Simulation summary

Calculations on InAl$_3$P$_2$Sb$_2$ (No. 156) with HSE06 yield an electron effective mass m* of 0.22 m_e.